First-principles data

Task: estimate the r²SCAN+rVV10 result for antipolar orthorhombic (Pbca) ZrO2 co-doped with 12.5 cat.% La and 6.25 cat.% Mo (σ = 0, single SQS configuration, Zr26La4Mo2O64).
Answer: effective coordination of La atoms 6.9, mean bond length at La sites 2.389 angstrom, effective coordination of Zr atoms 6.6, mean bond length at Zr sites 2.151 angstrom, effective coordination of Mo atoms 5.5 and mean bond length at Mo sites 1.926 angstrom

Task: estimate the r²SCAN+rVV10 result for La-doped polar orthorhombic HfO2 (Pca2₁) with La on 6.25% of cation sites and charge-compensating vacancies on 1.56% of O sites ((001)-oriented film at 0% biaxial strain, single Hf30La2O63 special quasirandom structure).
Answer: effective coordination of La atoms 6.5, mean bond length at La sites 2.388 angstrom, effective coordination of Hf atoms 6.6, mean bond length at Hf sites 2.130 angstrom, effective coordination of O atoms 3.3 and mean bond length at O sites 2.134 angstrom